First-principles data

formula	case	theory	remark	calculated E<sub>gap</sub> (thin slab, incl. surface states, before reaction) [eV]	slab HOMO energy vs. vacuum before reaction [eV]	E<sub>LUMO</sub> − E<sub>vac</sub> of the slab before reaction [eV]
hydroxylated α-cristobalite SiO<sub>2</sub>(101) (single silanols, 4.9 OH/nm²)	reaction Mg-O-H* + ZnEt2 → Mg-O-ZnEt* + C2H6 (next cycle's ligand exchange; following O-H* + MgCp2 → O-Mg(C5H5)* + CpH and then O-Mg(C5H5)* + H2O → O-Mg(OH)* + CpH; the grafted Mg is bonded to two O and one OH of the surface), in-plane supercell area of 1.63 nm²	HSE06-D3(BJ)//r²SCAN+rVV10	the starting surface has a lower form	6.67	-8.13	-1.46